DFT results

## P migration along O-Si⁴⁺-O at the Si(110)/SiO$_2$ interface under +3.0% strain (model C, around site 5, Si-O-Si angles 129° and 154°)
PET-MAD (a learned potential) results
formation energy relative to the atom in crystalline Si: 3.65 eV
energy change in the hop: -0.776 eV

## Si diffusion via the O–Si⁴⁺–O path around site 18 in model A of a thick SiO$_2$/Si(001) interface (∠Si–O–Si = 136° and 129°, strain ε = +0.7%)
DFT-HSE06 results
formation energy relative to the atom in crystalline Si: 4.11 eV
energy change in the hop: 0.818 eV
migration barrier: 1.14 eV

## Ge diffusion via the O–Ge–O path, with Ge substituted for Si⁴⁺, at the +1.0%-strained SiO$_2$/Si(001) interface (model A, hop around site 1, ∠Si–O–Si = 118° and 132°)
HSE06 (CP2K, on relaxed structures, arrangements: 3) results
formation energy relative to the atom in crystalline Si: 2.82 eV
energy change in the hop: -0.572 eV

## B migration along O–Si⁴⁺–O at the Si(111)/SiO$_2$ interface (model A, site 4, Si–O–Si angles 124° and 127°)
PET-MAD (a learned potential) results
formation energy relative to the atom in crystalline Si: 2.29 eV
energy change in the hop: 0.368 eV

## Sb diffusion along Si⁴⁺–O–Si⁴⁺ in a-SiO$_2$ (model A, crossing 14, ∠Si–O–Si = 130°)
PET-MAD (a learned potential) results
formation energy relative to the atom in crystalline Si: 3.08 eV
energy change in the hop: -0.207 eV

## O–Si⁴⁺–O migration pathway of Pb around site 28 at the SiO$_2$/Si(110) interface (model A, Si–O–Si = 143° and 150°, strain ε = +5.0%)
PET-MAD (a learned potential) results
formation energy relative to the atom in crystalline Si: 1.71 eV
energy change in the hop: 1.53 eV

## Ge hopping along O-C(for Si⁴⁺)-O at a Si(110)/SiO2 interface, model A (around 12: Si-O-Si 131° and 129°) at +4.0% strain
DFT-HSE06 results
formation energy relative to the atom in crystalline Si: 2.11 eV
energy change in the hop: 0.0428 eV
migration barrier: 2.46 eV

## As hopping along O-Si⁴⁺-O at a Si(111)/SiO2 interface, model A (around 7: Si-O-Si 131° and 127°)
PET-MAD (a learned potential) results
formation energy relative to the atom in crystalline Si: 4.48 eV
energy change in the hop: 0.430 eV